Simulation summary

[PBEsol] Co2IrZn [P4/mmm]: average volume per atom = 12.1 Å^3/atom
[PBEsol+D3(BJ)] Mg2CdN2 [I4/mmm]: calculated electronic band gap = 0.00 eV
[PBEsol] InGaAlP3 [P6_3mc] (remark: doubtful): total (electronic + ionic) dielectric constant = 12.2
[SevenNet-0 (machine-learned potential)] Sn2S3Se [P3m1] (remark: doubtful: it includes the strain energy of another functional's geometry): formation energy = -0.18 eV atom⁻¹
[PBEsol+D3(BJ)] Sr5MgSeS5 [Cm] (remark: doubtful: it includes the strain energy of another functional's geometry): energy of mixing ΔE_mix (reference states: Sr5MgS6 and Sr5MgSe6, both in space group C2/m) = 3.307 meV atom⁻¹
[PBEsol] Li2TaNb5O16 [P1]: ε_∞ (isotropic average) = 5.652, mean long-wavelength refractive index = 2.377
[SevenNet-0+D3(BJ) (machine-learned potential)] 3R-molybdenum disulfide, +3% uniaxial strain along [11-20]: E_strained − E_unstrained = 6.795 meV atom⁻¹, stress along the uniaxial loading direction (positive for tension) = 4.177 GPa
[HISS] Hf6N2O [P-31m], at 2.5 GPa: mean density of states in a window of roughly ±0.2 eV centred on E_F = 0.483 states/eV per atom